## orthorhombic Zn3PdBa4 (space group Pmm2), Hg on the Zn site (HgZn) (site 3 of 3), 1-in-12 replacement
r2SCAN+SOC results
near-Fermi-level density of states (DOS, window half-width ≈ 0.4 eV): 0.816 states/eV per atom

## hexagonal Zr2Hf(11-20) surface (space group P6/mmm), 9.9 Å thick film
PET-OMAD-S (machine-learned potential) results
surface energy per unit area: 1.65 J/m^2

## Heusler InNi2Mg
WC results
near-Fermi-level density of states (DOS, window half-width ≈ 0.2 eV): 0.593 states/eV per atom
average electron speed at the Fermi level: 5.758 10⁵ m/s

## monoclinic VSCl (space group C2/m)
r2SCAN results
remark: doubtful: it includes the strain energy of another functional's geometry
formation enthalpy: -1.29 eV atom⁻¹